{"compound": "NaGdGa₆", "space_group": "P4/mmm", "system": "(110) plane strained biaxially by -3%", "method": "PBE", "strain normal to the (110) plane [%]": 2.499}